{"compound": "bare Ir(111)", "system": "band of the bend of SiH bonded to three Ir (the lower in wavenumber of 2 such; one mode per cell) at the reacting site after the step SiH2Cl* → SiH2* + Cl* (earlier: SiH2Cl2 dissociates at its bond to Cl), 1.0 nm² cell", "method": "PBEsol", "remark": "such values missed their lab check in r2SCAN+rVV10; one H had left the Si atom beforehand, which the equation doesn't show; the product may have lower forms", "harmonic vibrational frequency [cm^-1]": 500}
{"compound": "Ru(10-10) with 6.5 Cl per nm² on its terrace", "system": "etch step *RuCl3 + *Cl → RuCl4(g) (the Ru is an adatom, and takes Cl from the terrace), 0.92 nm² cell", "method": "r2SCAN+rVV10", "remark": "its electronic state is in doubt; r2SCAN+rVV10's magnetism here may be an artefact", "r(Ru-Cl) at the TS, bond formed [Å]": 2.48, "r‡(Ru-Cl), shorter of two cleaved bonds [Å]": 2.69, "r‡(Ru-Cl), longer of two cleaved bonds [Å]": 3.69, "lower bound for the TS imaginary mode (magnitude) [cm^-1]": 56}
{"compound": "amorphous In-Ga oxide (In:Ga = 1:1)", "system": "H atom (neighbours In at 1.81 Å (which has 5 O); nearest O at 2.48 and 2.50 Å) at an O vacancy holding one H (charge -1; as H on metal; the missing O was bonded to 2 In and 1 Ga; nearest metals Ga at 1.5 Å, In at 1.8 Å, In at 2.3 Å, Ga at 3.0 Å and Ga at 3.3 Å)", "method": "LAK on r2SCAN geometries", "remark": "such values missed their lab check, which had only other elements; a learned potential made the glass; it may ionize in a larger cell; metals trap two of the electrons, and in HSE06 such forms are almost never as stable as charge +1", "²H quadrupole coupling constant C_Q [MHz]": 0.045, "quadrupolar asymmetry parameter ηQ": 0.33}
{"compound": "RuO4 adsorbed on Si(110)-(1×1)-H with monolayer H termination of the top Si atoms", "system": "coverage 0.80 × 10¹⁴ cm⁻², molecular state", "method": "HSE06-D3//r2SCAN+rVV10", "remark": "not checked against measurements; at best metastable, as a reacted form is lower in r2SCAN+rVV10; a bond of the surface opens", "adsorption energy (negative if bound) [eV]": -3.48}
{"compound": "hexagonal CdSe", "space_group": "P63mc, no. 186", "system": "wurtzite, (0001)[1-100] shear, all other stress components relaxed", "method": "r²SCAN", "d_min(Cd–Se) at peak stress (neighbor pairs of the unstrained lattice) [Å]": 2.63, "length of the longest original Cd–Se bond at the stress maximum [Å]": 2.76}
{"compound": "amorphous Ga-Zn-O with Ga:Zn = 1:1", "system": "O atom (bonded to 2 Ga and 1 Zn; 3.48 Å from the defect) at interstitial H (charge -1; as a hydroxyl; nearest metals Zn at 2.4 Å, Ga at 2.5 Å, Ga at 2.6 Å, Zn at 2.6 Å and Ga at 2.9 Å)", "method": "r²SCAN", "remark": "such values missed their lab check; a learned potential made the glass; metals trap two of the electrons", "oxygen-17 quadrupolar coupling C_Q [MHz]": 5.34, "quadrupolar asymmetry parameter ηQ": 0.78}
{"compound": "amorphous SiC:H with a hydrogen content of 42 at.% (simulation cell Si40C44H60)", "system": "reaction Si-Si + HBr → Si-Br + H-Si of one molecule with one Si-Si bond, at one 2.31 Å bond picked as typical, with the attacked Si bonded to 1 H, 2 C and 1 Si, and the leaving Si to 2 C and 2 Si at angles of 103°, 113° and 114° to the bond, in the product", "method": "r2SCAN+rVV10", "remark": "the glass is a bond-switching model", "Bader charge on the attacked Si atom [e]": 2.72, "partial charge (Bader) on the leaving Si [e]": 2.24, "Bader charge q of the Br from the incoming molecule [e]": -0.69, "net Bader charge on the transferring H [e]": -0.68}
{"compound": "Cl/4H-SiC(11-20) at 14.9 Cl per nm², starting from the bare surface", "system": "lateral cell area of 1.07 nm²", "method": "HSE06//r2SCAN+rVV10", "remark": "a rebuilt layer, which a real surface needn't reach; r2SCAN+rVV10 missed its lab check on level shifts", "change in vacuum level on surface modification, aligned to the potential in the slab interior [eV]": 0.89}
{"compound": "gas-phase dissociative ionization e⁻ + MnCp(C2H4)(CO)2 → MnCp(C2H4)(CO) + CO⁺ + 2 e⁻", "method": "PBE0-D3(BJ)//ωB97X-D3(BJ)", "remark": "not checked against measurements; the double hybrid and the other functionals disagree; a ground state's spin is unsure", "minimum energy thermochemically required for the reaction at 0 K [eV]": 15.42}
{"compound": "N dangling-bond site backed by two Si with F added, close to the Si3N4/polar-GaN interfaces", "system": "1.8 Å deep in a-Si3N4 on N-face GaN (000-1), interface 2", "method": "HISS", "remark": "one site in one model; the site was built around H, so may be tight; a lower structure may be missing; the passivant doesn't stay bonded at the defect; the defect moves or rebonds away from this site; not checked against measurements", "energy gain on capture of a free F atom (positive if bound) without change of the charge state -1 [eV]": 3.30, "fluorine binding energy referenced to the isolated atom (Fermi energy at the center of the GaN bandgap, positive if favorable) [eV]": 3.30, "F binding energy Eb (free-atom reference, positive if bound, EF at the GaN CBM) [eV]": 5.17}
{"compound": "Hf2Si2O5N2 in the amorphous state", "system": "reaction Si-O + NH3 → Si-NH2 + H-O of one molecule with one Si-O bond, at one 1.61 Å bond picked for a low product, with the attacked Si bonded to 3 O and 1 N, and the leaving O to 1 Si and 1 Hf at an angle of 97° to the bond", "method": "r2SCAN on r2SCAN+rVV10 geometries", "remark": "barely checked against measurements; a learned potential made the glass; other bonds change too; probably about 0.2 eV too low, to judge by coupled cluster on molecules; the search is unsure in glasses with a metal; the highest of 2 saddles; includes the molecule's move from another atom, where it may react more easily", "E_act with respect to the molecule's most favorable state next to the bond [eV]": 1.42}
{"compound": "(110)Si/SiO2 structure", "system": "added O atom (bonded to 2 Si at 1.61 to 1.62 Å with an angle of 162°; 2.0 Å into the Si from the interface) at interstitial O (charge 0; 2.0 Å into the Si from the interface) in a stack", "method": "r2SCAN ΔSCF on HSE06 geometries", "remark": "atoms' shifts narrowly missed their lab check; one small model of the interface; includes this model's interface dipole", "oxygen 1s binding energy minus its average over the interior of the amorphous SiO2 lacking the defect [eV]": -1.38}
{"compound": "In/1T-SnS2 monolayer (single adatom)", "system": "adsorbed without reacting with the surface", "method": "rev-vdW-DF2", "remark": "the same calculation in r2SCAN+rVV10 missed its lab check", "adatom adsorption energy vs. free atom, sign chosen so that positive means bound [eV]": 2.55}
{"compound": "hexagonal La2O3", "space_group": "P-3m1, no. 164", "system": "H interstitial next to the H interstitial, charge 0, C2h symmetry, local vibrational mode: the 2nd highest of 4, mainly a rattling of the whole H2 molecule", "method": "r²SCAN", "harmonic frequency [cm^-1]": 807, "harmonic wavenumber with deuterium substituted for both of the defect's hydrogen atoms [cm^-1]": 590}
{"compound": "the reaction Rh(MeCp)(chd)* → Rh(chd)* + (MeCp)* on Rh(211) precovered with 7.9 NH per nm²", "system": "1.78 nm² cell, chd: 1,3-cyclohexadiene", "method": "rev-vdW-DF2", "remark": "getting through the layer probably has a higher barrier", "breaking Rh-C bond distance at the TS [Å]": 2.54, "modulus of the imaginary harmonic frequency of the transition structure on a rigid slab [cm^-1]": 75, "net Bader charge on the adsorbate in the activated complex [e]": -0.27, "change in forward activation energy on including zero-point energy [eV]": -0.10}
{"compound": "cubic BN", "space_group": "F-43m, no. 216", "system": "B-on-N antisite defect, charge +1, spin 1/2, about Cs symmetry, nucleus: B with 4 N at 1.55 to 1.57 Å, 4.0 Å from the atom with the most spin, mean of 2 alike", "method": "HSE06", "remark": "the ground state is unsure", "¹¹B nuclear quadrupole coupling eQV_zz/h [MHz]": 0.32, "electric field gradient asymmetry parameter": 0.49, "∫(ρ↑ − ρ↓) dV over the atom's Voronoi cell [electrons]": 0.012, "s-orbital spin population in the atom's PAW sphere [electrons]": 0.002, "Np↑ − Np↓ in the atom's PAW sphere [electrons]": 0.009}